HSE06 gives a defect pair of Si-site B and Si-site Al in zinc blende carborundum (3C polytype, charge -1, spin 1/2, about Cs symmetry, nucleus: C with 3 Si at 1.85 to 1.86 Å and 1 Al at 1.96 Å, 3.28 Å from the atom with the most spin, mean of 2 alike) a carbon-13 contact hyperfine coupling of 5.28 MHz, a dipolar ¹³C hyperfine coupling constant T (A∥ = a_iso + 2T) of 3.67 MHz, a spin-up minus spin-down electron count in the atom's Voronoi cell of 0.032 electrons, a s-projected spin magnetization within the atom's PAW sphere of 0.001 electrons and a p-orbital spin population in the atom's PAW sphere of 0.019 electrons.